First-principles data

r²SCAN+rVV10 run on Sn2Ge2SeSTe2 in Pm, -3% biaxial strain in the (001) plane finished: half-trace of the in-plane stress tensor (compression negative) = -2.597 GPa